Simulation summary

[r²SCAN] Sc7TaAg4Zn4 (No. 139), middle pair: mean density of states in a window of roughly ±0.4 eV centred on EF = 0.771 states/eV per atom, pair interaction energy E_int (negative values indicate attraction) = -0.234 eV
[PBEsol+D3(BJ)] GeSiC (P-3m1), neutral Si-on-Ge antisite, 24-atom cell: mean density of states in a window of roughly ±0.4 eV centred on EF = 0.118 states/eV per atom
[PBEsol+D3(BJ)] SnSSe (No. 12), 2D form, 1 layer thick: ionization potential (IP) = 6.10 eV
[HSE06] RhCoZnAl (F-43m): mean density of states in a window of roughly ±0.4 eV centred on EF = 0.267 states/eV per atom